Calculated properties

LAK gives TiRuAl5 (space group P4/mmm) (-3% biaxial strain in the (001) plane, other dimensions held) an electronic DOS in a window of about ±0.2 eV centered on the Fermi energy of 0.332 states/eV per atom.

DFT-PBEsol gives the titanium cobalt iridium silicide Ti3CoIr2Si3 (space group P3m1) (with the lattice vectors of Ti3CoNi2Si3) an electronic DOS in a window of about ±0.2 eV centered on the Fermi energy of 0.788 states/eV per atom.

DFT-PBEsol predicts that intermetallic TaW4Cr4 (space group I4/mmm) (at 6 GPa) has an electronic DOS in a window of about ±0.2 eV centered on the Fermi energy of 0.551 states/eV per atom.

MS2 gives InGa2Se4 (space group P-42m) (+2.4% biaxial strain in the (100) plane) an electronic DOS in a window of about ±0.2 eV centered on the Fermi energy of 0.315 states/eV per atom.

vdW-DF2 predicts that the iron nickel selenide FeNiSe2 (space group Pnnm) has an electronic DOS in a window of about ±0.2 eV centered on the Fermi energy of 0.701 states/eV per atom, a spin polarization near the Fermi level of -17.47 % and a highest spin magnetic moment among all atomic sites of 2.099 μ_B.

DFT-r2SCAN gives intermetallic Mg4CuGa (space group I422) (at 6 GPa) an electronic DOS in a window of about ±0.2 eV centered on the Fermi energy of 0.330 states/eV per atom.

DFT-HSE06 gives the lanthanum yttrium bismuth telluride La2YBiTe2 (space group Imm2) (+2.4% strain along the [001] axis, no transverse cell relaxation) an electronic DOS in a window of about ±0.2 eV centered on the Fermi energy of 0.447 states/eV per atom, an E_strain of 5.515 meV/atom and a uniaxial stress (+ tensile, − compressive) of 2.153 GPa.

DFT-r2SCAN gives CaRhSe3 (space group Cmcm) (-1% biaxial strain in the (001) plane) an electronic DOS in a window of about ±0.2 eV centered on the Fermi energy of 0.469 states/eV per atom, an E_strain of 1.487 meV/atom and a mean biaxial stress (tension positive) of -1.200 GPa.

r²SCAN+D3(BJ) predicts that the hafnium telluride HfTe (space group P4/nmm) ((001) plane strained biaxially by +3.6%) has an electronic DOS in a window of about ±0.2 eV centered on the Fermi energy of 0.535 states/eV per atom, a ⟨vF⟩ of 3.118 10⁵ m/s, an E_strain of 40.75 meV/atom and a mean biaxial stress (tension positive) of 7.048 GPa.

HLE17 gives the rhenium molybdenum telluride Re2MoTe6 (space group C2/m) (at 2 GPa) an electronic DOS in a window of about ±0.2 eV centered on the Fermi energy of 0.641 states/eV per atom.

DFT-HSE06 predicts that the iron nickel zinc phosphide Fe2NiZnP (space group P4/mmm) (remark: not the ground state) has an electronic DOS in a window of about ±0.2 eV centered on the Fermi energy of 0.272 states/eV per atom, a spin polarization near the Fermi level of -33.47 % and a highest spin magnetic moment among all atomic sites of 2.856 μ_B.

DFT-r2SCAN gives ordered TiRhGa0.5Al0.5 (space group P-6m2) an electronic DOS in a window of about ±0.2 eV centered on the Fermi energy of 0.604 states/eV per atom.

rev-vdW-DF2 gives Fe2AsI (space group R3m) (at 6 GPa) an electronic DOS in a window of about ±0.2 eV centered on the Fermi energy of 0.974 states/eV per atom, a ⟨vF⟩ of 1.669 10⁵ m/s, a spin polarization near the Fermi level of 36.57 % and a highest spin magnetic moment among all atomic sites of 1.847 μ_B.

DFT-PBEsol predicts that Pt3Ag7 (space group Amm2) has an electronic DOS in a window of about ±0.2 eV centered on the Fermi energy of 0.418 states/eV per atom.

Experiment gives Fe0.5Co0.5 (alloy) an ordered moment of 2.9 μB (for Fe, neutron diffraction). rMS-RPBEl predicts that intermetallic CoFe (space group C2/m) has an electronic DOS in a window of about ±0.2 eV centered on the Fermi energy of 1.210 states/eV per atom, a ⟨vF⟩ of 2.238 10⁵ m/s, a spin polarization near the Fermi level of -41.85 % and a highest spin magnetic moment among all atomic sites of 2.428 μ_B.

DFT-HSE06 predicts that iridium diboride (space group Pmmn) has an electronic DOS in a window of about ±0.2 eV centered on the Fermi energy of 0.216 states/eV per atom.